At the PBEsol level, the (101̄0) facet of hexagonal FeMnSi (#189) (film thickness 16.4 Å) shows a density of states within about 0.2 eV of the Fermi level of 0.820 states/eV per atom, a spin polarisation near the Fermi level of 10.47 % and a largest spin moment on one atom of 3.151 μB.
According to EV93, a neutral titanium monovacancy (V_Ti) (site 1 of 2) in monoclinic ordered Hf₀.₂Ti₀.₈C (#12) (simulation box of 30 atoms) has a density of states within about 0.4 eV of the Fermi level of 0.279 states/eV per atom.
At the PBEsol level, the (100) facet of tetragonal Cs₂GeI₄ (#139) (film thickness 5.8 Å) shows an electron affinity of 3.17 eV.
According to PBEsol, a scandium atom occupying a nickel lattice site (Sc_Ni) in spinel Ni₂GeO₄ (1-in-8 replacement) has a substitution energy of -6.17 eV.
According to vdW-DF2, Bi substituting for Te in MoSTe (Pnma) (1 in 8) has a calculated widest gap near the Fermi level of 0.470 eV and a calculated gap between filled and empty levels of 0.000 eV.
According to r2SCAN, a neutral nitrogen monovacancy (V_N) (site 4 of 5) in rhombohedral ordered In₀.₄Al₀.₆N (#160) (40 atoms per supercell, pure elements as reference) has a formation energy of 4.48 eV.
According to r2SCAN, neutral antisite magnesium on the silver sublattice (Mg_Ag) in trigonal ZnAg₂Y₃Mg₃ (#157) (27 atoms per supercell, pure elements as reference) has a formation energy of 0.90 eV.
At the PBEsol level, an aluminum atom occupying a cobalt lattice site (Al_Co) in rutile-like CoC₄N₆ (1-in-4 replacement) shows a substitution energy of -3.10 eV.